Computed values

ωB97M-V/SMD//B3LYP-D4 gives neutral hydrolysis of the Sn–N bond of SnF3-NHSn(OH)3 (a model cluster for the oxidized tin nitride surface) in water (+3 explicit H2O, pure H2O, hydrolysis) (remark: this method missed its lab check; the metal has fewer neighbors than in many solids, so may react far more easily than its film; the metal may hold too few waters; ωB97M-V's barriers on metals are below measured ones; forms with a further bridge, which can be much lower, were left out) a Gibbs free energy barrier at 25 °C (largest rise from the reactants or any preceding minimum) of 84.0 kJ/mol and a log10 of the Eyring rate constant per bond (s⁻¹) in pure water at 25 °C of -1.9.
optB88-vdW on rev-vdW-DF2 geometries predicts that an ordered monolayer of the thiol C12H10S (R-SH → RS* + H*, R = biphenyl-4-yl, H* on a surface anion) on unmodified GaN (10-10) surface (2-molecule cell, 4.06 molecules/nm²) (remark: not checked against measurements) has a SAM formation energy per molecule vs the unfunctionalized surface and gas-phase precursor (negative if exothermic) of -3.69 eV.
DD-r2SCAN gives the carbon-carbon pair (C_O–C_O) in α-Al2O3 (most stable configuration of each charge state) (remark: not checked against measurements) a (0/+) thermodynamic transition level above the valence band edge of 5.11 eV, a ∂(ε(+1/0) − E_VBM)/∂P of -7 meV/GPa and a pressure derivative of the (+1/0) level depth below the conduction-band minimum of 58 meV/GPa.
B3LYP-D4/C-PCM gives the aqueous-phase hydrolysis of the Si-O linkage by water in the Si(OSiH3)F2-OSiH3 cluster representing SiO2 (+4 explicit H2O, pure H2O, associative) (remark: this method missed its lab check) a G(top) − G(bottom) at 25 °C for the two points that set the ωB97M-V barrier of 49.9 kJ/mol.
PBEsol predicts that defective BaZrO3 in the perovskite structure with 1 O vacancy and 1 Zr-site Ca per 8 f.u. (configuration: lowest-energy found, stress: none, space group: Pm) (remark: not checked against measurements) has a calculated Eg of 2.8 eV.
r2SCAN+rVV10 predicts that a Mo atom (in C5MoO5; bonded to 4 C and O, and to 2 Pd of the surface) of reacted Mo(CO)6 (split into C5MoO5 (on Pd) and CO (on Pd)) on bare Pd(111) surface (surface concentration Γ = 0.95 nm⁻²) (remark: other products may be lower) has a distance from Mo to its nearest bonded C neighbour of 2.00 Å, a longest Mo–C bond length of 2.11 Å, a r(Mo-O) of 2.36 Å, a shortest adsorbate–surface Mo–Pd distance of 2.62 Å, a d_max(Mo–Pd_surf) of 2.64 Å and a z coordinate relative to the highest non-hydrogen atom of the slab without adsorbate of 2.1 Å.
RPBE predicts that Zn at the (21-31) twin boundary in hcp Ru (one segregated atom for every 0.93 nm² of boundary) (remark: only its sign in r2SCAN was checked against measurements) has a Rice-Wang change in work of separation per solute atom, solute at its most stable site on either fracture surface (negative if embrittling) of -1.24 eV.
LAK on r2SCAN geometries predicts that an O atom (bonded to 3 In and 2 Zn; 3.21 Å from the defect) at an O vacancy holding one H (charge +1; as H on metal; the missing O was bonded to 1 In and 3 Zn; nearest metals Zn at 1.7 Å, Zn at 2.2 Å, In at 2.2 Å, Zn at 2.5 Å and Zn at 3.2 Å) in a-InZnO (In:Zn = 1:3) (remark: such values missed their lab check; a learned potential made the glass) has a ¹⁷O quadrupole coupling constant (C_Q) of -2.28 MHz.
HSE06-D3//r2SCAN+rVV10 gives SiMe3(NHSiMe3) adsorbed on amorphous HfO2 with 6.7 F per nm² (not dissociated, surface concentration 0.84E14 cm-2) (remark: not checked against measurements; one small patch, and a learned potential made the glass; the surface is metastable, as it has a lower form) an adsorption energy (negative if bound) of -1.66 eV.
HSE06 gives an As vacancy with added F near the interface of Al2O3 on Ga-terminated GaAs(001) (1.7 Å into the GaAs from interface 1, the upper cation-terminated (001) face of GaAs against Al2O3) (remark: one site in one model; the defect moves or rebonds away from this site; includes a wider rearrangement of the stack; a lower state of another sort isn't counted; not checked against measurements) a F passivation (binding) energy vs. interstitial F at 8.4 Å depth in GaAs, EF − E_VBM = 0 in GaAs, positive if bound of 2.36 eV.
RPBE on r2SCAN geometries gives Re substituting for Ta in amorphous Ta50N32O18 (averaged over the different sites) (remark: not checked against measurements; a learned potential made the glass; only 2 sites gave a value; sites were chosen for an easy hop of the host's atom) an energy gained on bringing a Ta vacancy from far away to a neighbouring site of -0.07 eV and an excess activation energy of vacancy-mediated hopping over Ta's own (hop barrier difference less vacancy binding) of 0.96 eV.
HSE06 predicts that the aluminum-vacancy pair (Al_Y–Vac_O) in cubic Y2O3 in Ia-3 (charge +1, spin 1/2, on the Y site with 6 O at a mean 2.28 Å, about C1 symmetry, nucleus: Al with 4 O at 1.83 to 1.88 Å, part of the defect, 3.72 Å from the atom with the most spin) (remark: the isotropic part lacks core polarization) has a ²⁷Al isotropic hyperfine coupling constant of -5.73 MHz and a ²⁷Al anisotropic hyperfine constant b (A∥ = a + 2b) of 0.83 MHz.
r2SCAN+rVV10 gives a free-standing (110) film of 4 cation layers cut from α-PbO2-type (Pbcn) GeO2 (indexed on a 4.3 × 5.3 × 4.8 Å cell, with 2 H2O taken up on each face per 33 Å² cell) (remark: not checked against measurements) a surface stress component parallel to the 4.77 Å lattice vector (positive = tensile) of -1.02 N/m, an in-plane surface stress normal to the 4.77 Å lattice vector (positive = tensile) of -0.17 N/m and a shear surface stress abs(f12) (axis 1 along the 4.77 Å lattice vector) of 0.00 N/m.
G0W0@ωB97X-D3(BJ)//ωB97X-D3(BJ) gives gaseous MoCp2(NH2)2 (name: diamidobis(cyclopentadienyl)molybdenum) (remark: not checked against measurements) a binding energy of occupied level 19 counted down from the HOMO, degenerate levels counted once of 23.8 eV, a binding energy of occupied level 20 counted down from the HOMO, degenerate levels counted once of 24.3 eV and a binding energy of occupied level 21 counted down from the HOMO, degenerate levels counted once of 27.0 eV.
HSE06 ΔSCF on r2SCAN geometries predicts that an O atom (neighbours Ga at 1.90 Å (which has 4 O), Ga at 2.00 Å (3 O), Ga at 2.02 Å (3 O), In at 2.31 Å (6 O); 2.87 Å from the defect) at an O vacancy holding one H (charge -1; as H on metal; the missing O was bonded to 3 Ga; nearest metals Ga at 2.0 Å, Ga at 2.2 Å, Ga at 2.2 Å, Ga at 3.4 Å and In at 3.5 Å) in a-InGaO (In:Ga = 1:5) (remark: not checked against measurements; a learned potential made the glass; it may ionize in a larger cell; metals trap two of the electrons, and in HSE06 such forms are almost never as stable as charge +1; without the cell's charged background, about 0.2 eV higher per unit of positive charge) has an O 1s binding energy relative to the average for oxygen in the defect-free film of 0.13 eV.
DD-PBE0 on HSE06 geometries predicts that the aluminum-carbon pair (Al_Si–C_Si) in 3C-SiC (3C polytype, charge 0, spin 1/2, about Cs symmetry, nucleus: Si with 4 C at 1.88 to 1.93 Å, 3.31 Å from the atom with the most spin, mean of 2 alike) (remark: the isotropic part lacks core polarization) has an isotropic part of the ²⁹Si hyperfine tensor of 4.66 MHz and an axial component b of the ²⁹Si hyperfine tensor (A∥ = a + 2b) of -0.22 MHz.
r2SCAN+rVV10 predicts that the reaction As-Se + H2 → As-H + H-Se of one molecule with one As-Se bond in amorphous phase of As2Se3 (precursor state, intact molecule beside a representative 2.45 Å bond in a 85° As–Se–As bridge, target As bound to 3 Se, departing Se to 2 As) (remark: a learned potential made the glass) has a distance between the attacked As and the leaving Se of 2.44 Å, a distance of the molecule's attacking hydrogen atom from the attacked arsenic atom of 3.92 Å, a d(H_attacking–H_transferred) of 0.76 Å and a distance between the leaving-group selenium and the transferring hydrogen of 2.47 Å.
r2SCAN+rVV10 predicts that a zero-bias junction of FE Hf0.5Zr0.5O2(001) (Pca2_1) with O-terminated IrO2(100) on both sides (8 cation planes thick, ordered alloy, rutile IrO2 strained to fit the film, abrupt single-domain model, polarization counted from cubic fluorite, with 1/2 O removed and 1/2 F added for each outermost cation at its top interface, polarized away from the top interface, at the interface that the polarization points away from) (remark: not checked against measurements; the film reconstructed here) has an areal density of Zr(film)–Ir(electrode) contacts of 5.0 per nm², a length of the shortest contact between zirconium in the film and iridium in the electrode of 2.83 Å, an average Zr(film)–Ir(electrode) bond length of 3.22 Å, an areal density of Hf(film)–Ir(electrode) contacts of 6.3 per nm², a length of the shortest contact between hafnium in the film and iridium in the electrode of 3.07 Å and an average Hf(film)–Ir(electrode) bond length of 3.26 Å.
ωB97M-V/SMD//B3LYP-D4 predicts that the aqueous Ge(OH)-OGeOH + HF2⁻ reaction (Ge–O cleavage, GeO cluster model) (3 additional explicit H₂O, etchant at 1 mol L⁻¹, associative reaction path) (remark: this method missed its lab check) has an electronic energy of the pre-reaction complex with respect to the separated reactants of -30.9 kJ/mol, an electronic energy of the first intermediate (adduct) relative to the separated reactants of -84.3 kJ/mol, an electronic energy change from the isolated reactants to transition state 2 (hydrogen transfer) of -68.2 kJ/mol, an Eel(INT2, adduct) − Eel(separated reactants) of -90.9 kJ/mol, an electronic energy of the third transition state relative to the separated reactants (2 Ge-O bonds form and Ge-O breaks) of -37.6 kJ/mol and a ΔE_elec of the product complex vs. separated reactants of -118.8 kJ/mol.
r²SCAN gives an O atom (bonded to 1 In and 2 Ga; 3.59 Å from the defect) at interstitial H (charge -1; as a hydroxyl; nearest metals Ga at 2.3 Å, Ga at 2.4 Å, Ga at 2.6 Å, Ga at 3.0 Å and In at 3.3 Å) in a-InGaO (In:Ga = 1:2) (remark: such values missed their lab check; a learned potential made the glass; metals trap two of the electrons, and in HSE06 such forms are almost never as stable as charge +1) a ¹⁷O quadrupole coupling constant (C_Q) of 5.52 MHz and an EFG asymmetry parameter η of 0.60.
r²SCAN predicts that P-site Sb at the 30° In-core Shockley partial in InP in F-43m (Burgers vector 1/6⟨112⟩, line along ⟨110⟩, glide plane (111), core structure: glide set, with its core atoms paired along the line, one defect per 16.7 Å of line) has a Sb nearest-neighbour distance at the dislocation core (q = 0) of 2.75 Å, a q_Löwdin(Sb) at the dislocation core, defect charge q = 0 of -0.03 e, a separation between the most favourable binding site and the centre of the dislocation core in charge state 0 of 3.6 Å and a percentage excess in Voronoi volume, in the pristine core, at its preferred site in charge state 0 of 3.9 %.
RPBE on r2SCAN geometries gives substitutional antimony on the titanium site (Sb_Ti) in TiRu in Pm-3m (Δμi ≤ 0 and vacancy E_f ≥ 0 as the only bounds on the rich limits, no limits from other compounds) (remark: not checked against measurements) a Sb impurity formation energy in the Ru-rich limit, referenced to bulk Sb of -0.31 eV and a Sb impurity formation energy in the Ti-rich limit, referenced to bulk Sb of 1.17 eV.
transition-state theory on RPBE//r2SCAN+rVV10 gives the reaction O-WCl4* + NH3 → O-WCl3(NH2)* + HCl (co-reactant's ligand exchange; following O-H* + WCl5 → O-WCl4* + HCl; the grafted W is bonded to one O and one OH of the surface) on hydroxylated α-cristobalite SiO2(101) with 4.9 single silanols per nm² (A = 1.63 nm² per surface cell) (remark: r2SCAN+rVV10 missed its lab check on barriers; a lower path may exist; the saddle may be that of another motion) a log10 k_ads→TS (k in s⁻¹) at 100 °C of 0.5, a log10 k_ads→TS (k in s⁻¹) at 200 °C of 3.4, a log10 k_ads→TS (k in s⁻¹) at 300 °C of 5.4 and a log10 k_ads→TS (k in s⁻¹) at 400 °C of 6.8.
PBEsol on HSE06 geometries gives the yttrium-yttrium pair (Y_Hf–Y_Hf) in hafnon (HfSiO4) (charge 0, spin 1, about C2h symmetry, nucleus: Si with 4 O at 1.59 to 1.68 Å, 1.68 Å from the atom with the most spin, mean of 2 alike) (remark: the isotropic part lacks core polarization) an isotropic part of the ²⁹Si hyperfine tensor of 10.5 MHz and an axial component b of the ²⁹Si hyperfine tensor (A∥ = a + 2b) of -0.31 MHz.
r2SCAN+rVV10//rev-vdW-DF2 predicts that the reaction SiH3N(CH3)2* → SiH2N(CH3)2* + H* on Si-terminated MnP-type RhSi(011) (axes b < a < c) precovered with 3.8 CH2CHCH2 per nm² (in-plane cell area 1.58 nm²) (remark: the same calculation in rev-vdW-DF2 missed its lab check on clean surfaces' barriers; the layer has a lower arrangement that the search missed; the layer rearranges into a higher form than its reference, and a lower one may exist) has a change in transition-state energy from the clean surface, with both energies relative to the gas of 1.08 eV.
r2SCAN+rVV10 predicts that tetragonal (P42/nmc) Hf0.5Zr0.5O2 with Ba on 6.25% of the cation sites and compensating vacancies on 3.12% of the O sites (clamped to the polar phase's (111) plane at 0% biaxial strain, in its own lowest orientation, one quasi-random Hf15Zr15Ba2O62 cell) (remark: the tetragonal cell is distorted, and is tetragonal only on average) has a crystal density of 8.045 g/cm3 and an effective polar phonon frequency of 256 cm⁻¹.
LAK on r2SCAN geometries predicts that an In atom (bonded to 6 O; 2.96 Å from the defect) at an O vacancy holding two H (charge 0; as two H on metals; the missing O was bonded to 1 In and 2 Ga; nearest metals Ga at 1.9 Å, Ga at 2.0 Å, In at 2.5 Å, In at 3.1 Å and In at 3.3 Å) in a-InGaO (In:Ga = 2:1) (remark: such values missed their lab check, which had only other elements; a learned potential made the glass) has a quadrupole coupling constant C_Q of ¹¹⁵In of 186 MHz.
LAK on r2SCAN geometries predicts that a Zn atom (neighbours O at 1.88, 1.91, 2.09 and 2.18 Å; nearest metal Ga at 2.90 Å; 5.64 Å from the defect) at an O vacancy with one H 6.0 Å away (charge 0; as H on metal; the missing O was bonded to 1 In and 2 Ga; the metals nearest to the vacant site are In at 2.0 Å, Zn at 2.2 Å, Ga at 2.5 Å, Ga at 3.0 Å and In at 3.1 Å) in amorphous In-Ga-Zn oxide (In:Ga:Zn = 2:3:1) (remark: not checked against measurements; a learned potential made the glass; the isotropic part lacks core polarization; this form is never the stable one in HSE06) has an A_iso(⁶⁷Zn) of 22.3 MHz, a principal ⁶⁷Zn hyperfine coupling constant of smallest magnitude of 11.4 MHz, a ⁶⁷Zn hyperfine principal value (intermediate in magnitude) of 20.6 MHz and a largest-magnitude principal value of the ⁶⁷Zn hyperfine tensor of 35.1 MHz.
rev-vdW-DF2 predicts that dissociation of adsorbed SiHCl3 into SiHCl2* and Cl* on Si-terminated NiSi2(111) bearing 1.7 PF3 per nm² (in-plane cell area 1.15 nm²) (remark: this method missed its lab check on clean surfaces' barriers; an adsorbed state may be short-lived; DFT didn't follow the whole path) has a reverse activation barrier from the separately adsorbed products of 1.55 eV.
a mean-field microkinetic model on RPBE//rev-vdW-DF2 (worse than guessing on published processes) gives thermal ALD MoSi2 (substrate: hexagonal MoSi2(10-11), termination: Si, pulse order: MoF6, Si3H8) (doses: 10 Pa for 2 s then 100 Pa for 10 s, with 5 s purges) (remark: this model missed its lab check; some by-products' volatility is assumed; saturation is unsure, as dense layers rebuild the surface; no growth of MoSi2; that may be false, as this functional puts deposition too far uphill) a net GPC (Mo, 400 °C) of 0.011 atoms/nm² and a net GPC (Si, 400 °C) of 0.00 atoms/nm².
ωB97M-V/C-PCM//B3LYP-D4 gives the aqueous cleavage of the Hf-O bond of Hf(OH)3-OTi(OH)3 (a cluster model of doped or mixed HfO2) by acid hydrolysis with H3O⁺ (3 further explicit waters, etchant at 1 mol/L, hydrolysis) (remark: this method missed its lab check; the change with temperature is unreliable; the metal has fewer neighbors than in many solids, so may react far more easily than its film; the metal may hold too few waters; ωB97M-V's barriers on metals are below measured ones; forms with a further bridge, which can be much lower, were left out) a log10(k_Eyring/s⁻¹) per bond at 80 °C with 1 mol/L etchant of 2.5 and a log10(k_Eyring/s⁻¹) per bond at 160 °C with 1 mol/L etchant of 4.2.
PW6B95-D3(BJ)//ωB97X-D3(BJ) predicts that the gas-phase reaction Sn(CH3)4 + HCl → Sn(CH3)3Cl + CH4 has a ΔH of reaction at 298 K of -135.9 kJ/mol.